DFT results

When BaBiBS4 (C2/m) is calculated with DFT-r2SCAN, the electron effective mass is 0.61 electron masses.
We ran r2SCAN+rVV10 on chromium germanium telluride (R-3) and found that its electron effective mass is 0.43 electron masses.
When zirconium dichloride (P6_3/mmc) (carriers: electrons) is calculated with HSE06 with spin-orbit coupling where it matters, the electron effective mass is 0.67 electron masses.
When RuBi4Br2 (C2/m) is calculated with r2SCAN+rVV10, the electron effective mass is 0.56 electron masses.
We ran r2SCAN+rVV10 on TlLaCd3Se5 (P3m1) and found that its electron effective mass is 0.17 electron masses.
When SrCd2P2 (P-3m1) is calculated with DFT-r2SCAN, the electron effective mass is 0.18 electron masses.
We ran DFT-r2SCAN on Tl2SiS3 (P-1) and found that its electron effective mass is 0.56 electron masses.
We ran DFT-r2SCAN on LuAsOI (P-3m1) and found that its electron effective mass is 0.16 electron masses.
We ran DFT-r2SCAN on Ba2LuBiO6 (R-3) and found that its electron effective mass is 0.40 electron masses.
When NbSe2Cl2 (P-1) is calculated with r2SCAN+rVV10, the electron effective mass is 1.52 electron masses.
When Tl2SnCl6 (Fm-3m) is calculated with r2SCAN+rVV10, the electron effective mass is 0.45 electron masses.
We ran r2SCAN+rVV10 on Ag2CdGeSe4 (I-4) and found that its electron effective mass is 0.09 electron masses.
When SnP2S6 (R3) is calculated with DFT-r2SCAN, the electron effective mass is 0.69 electron masses.
We ran DFT-r2SCAN on LiYS2 (P-3m1) and found that its electron effective mass is 0.66 electron masses.
When Li2Cd2AlP3 (Imm2) is calculated with DFT-r2SCAN, the electron effective mass is 0.33 electron masses.
We ran DFT-r2SCAN on InAlSiO4 (P6_3) and found that its electron effective mass is 0.70 electron masses.
We ran DFT-r2SCAN on hexagonal La2O2S (P-3m1) and found that its electron effective mass is 1.15 electron masses.
We ran r2SCAN+D4 on Ge2TeI2 (P-3m1) and found that its electron effective mass is 0.79 electron masses.
When La2MnPdO6 (R-3) is calculated with DFT-r2SCAN, the electron effective mass is 0.77 electron masses.
When InTeCl (C2/m) is calculated with r2SCAN+rVV10, the electron effective mass is 0.40 electron masses.
Experiment gives SnSe2 (P-3m1) an electron mass of 2.9 m_e (trigonal, density-of-states). We ran DFT-r2SCAN on CdI2-type tin diselenide and found that its electron effective mass is 0.30 electron masses.
When NaAgWSe4 (I222) is calculated with DFT-r2SCAN, the electron effective mass is 0.92 electron masses.
When Cu3Al3Ge8Se14 (C2) is calculated with DFT-r2SCAN, the electron effective mass is 0.65 electron masses.
We ran r2SCAN+rVV10 on Ba2ZnTeO6 (Fm-3m) and found that its electron effective mass is 0.25 electron masses.